compound & symmetry & system & method & remark & result \\
\hline
CoCr$_3$Nb$_2$ & R$\bar{3}$m, No. 166 & - & AM05 & - & DOS near E$_F$ (about ±0.2 eV) 1.570 states/eV per atom \\
MgPSe & Pmn21 & - & DFT (PBEsol) & - & DOS near E$_F$ (about ±0.2 eV) 0.337 states/eV per atom; Voigt–Reuss–Hill shear modulus 26.98 GPa; isotropic Young's modulus in the Voigt–Reuss–Hill (VRH) scheme 69.77 GPa; ħω_p (directional average) 3.403 eV; (ρλ)_avg over directions 24.98 10⁻¹⁶ Ω m²; Voigt-Reuss-Hill Poisson ratio ν$_{VRH}$ 0.293 \\
Sn$_3$P$_4$ & P$\bar{4}$3m, No. 215 & in the unit cell of Ge$_3$P$_4$ & DFT (LDA) & - & DOS near E$_F$ (about ±0.2 eV) 0.048 states/eV per atom \\
ZnCa$_2$Ba & P4/mmm, No. 123 & - & r2SCAN+SOC & - & DOS near E$_F$ (about ±0.2 eV) 1.005 states/eV per atom; Fermi velocity averaged over the Fermi surface 3.033 10⁵ m/s \\
Ti$_4$BO & P2/m, No. 10 & - & hybrid DFT (HSE06) & - & DOS near E$_F$ (about ±0.2 eV) 0.502 states/eV per atom; Voigt–Reuss–Hill shear modulus 69.45 GPa; isotropic Young's modulus in the Voigt–Reuss–Hill (VRH) scheme 181.8 GPa; Voigt-Reuss-Hill Poisson ratio ν$_{VRH}$ 0.309; polycrystalline P-wave velocity 7.319 km/s; polycrystalline transverse sound velocity 3.850 km/s \\
nickel trifluoride & R$\bar{3}$c, No. 167 & in the unit cell of PdF$_3$ & BLYP & - & DOS near E$_F$ (about ±0.2 eV) 0.740 states/eV per atom; maximum atom-resolved spin moment 0.926 μB \\
NiV$_2$ & Fmmm, No. 69 & +2% (010) biaxial strain & DFT (PBEsol) & - & DOS near E$_F$ (about ±0.2 eV) 1.024 states/eV per atom; Fermi velocity averaged over the Fermi surface 3.302 10⁵ m/s; strain energy 8.478 meV/atom; mean in-plane stress σ$_∥$ (positive = tensile) 5.253 GPa \\
MnHfSc$_2$ & P4/mmm, No. 123 & - & DFT (PBEsol) & - & DOS near E$_F$ (about ±0.2 eV) 1.633 states/eV per atom; Fermi velocity averaged over the Fermi surface 2.092 10⁵ m/s; spin polarisation near the Fermi level -36.82 %; Voigt–Reuss–Hill shear modulus 29.10 GPa; isotropic Young's modulus in the Voigt–Reuss–Hill (VRH) scheme 77.71 GPa; elastic stiffness constant C$_{11}$ 119.9 GPa \\
Sn$_2$MgFe$_3$ & P6/mmm, No. 191 & - & HSE12s & - & DOS near E$_F$ (about ±0.2 eV) 0.348 states/eV per atom; spin polarisation near the Fermi level -12.34 %; maximum atom-resolved spin moment 3.287 μB \\
Al$_2$Zn$_4$Ba$_2$SiGe & Amm2, No. 38 & -2.25% strain along [001], no Poisson relaxation & DFT (LDA) & - & DOS near E$_F$ (about ±0.2 eV) 0.376 states/eV per atom; strain energy 3.570 meV/atom; σ (uniaxial, tension positive) -2.656 GPa \\
Zn2GaAl2 & I4/mmm & - & DFT (r2SCAN) & - & DOS near E$_F$ (about ±0.2 eV) 0.286 states/eV per atom; ħω_p (directional average) 8.325 eV; ab-plane unscreened plasma frequency 9.225 eV; c-axis Drude plasma frequency 6.145 eV; (ρλ)_avg over directions 9.613 10⁻¹⁶ Ω m²; ρ$_{0λ}$ within the basal plane 8.017 10⁻¹⁶ Ω m² \\
Fe2InB2 & Cmmm & - & rMS-RPBEl & not the ground state & DOS near E$_F$ (about ±0.2 eV) 0.287 states/eV per atom; spin polarisation near the Fermi level 7.12 %; maximum atom-resolved spin moment 1.425 μB \\